Computed values

| compound | space group | case | functional | remark | isotropic HFCC of ²⁹Si [MHz] | anisotropic ²⁹Si hyperfine constant b (A∥ = a + 2b) [MHz] |
|---|---|---|---|---|---|---|
| diamond cubic Si | - | Sb–vacancy pair (E center), charge 0, spin 1/2, about Cs symmetry, nucleus: Si with 3 Si at 2.34 to 2.35 Å and 1 Sb at 2.59 Å, 6.02 Å from the atom with the most spin | HSE06 | the ground state is unsure; the isotropic part lacks core polarization | -16.6 | -4.99 |
| 4H-SiC | P63mc | native C interstitial, 4H polytype, charge 0, spin 1, about Cs symmetry, nucleus: Si with 4 C at 1.85 to 1.89 Å, 5.33 Å from the atom with the most spin, mean of 4 alike | HSE06 | the isotropic part lacks core polarization | -14.2 | -0.90 |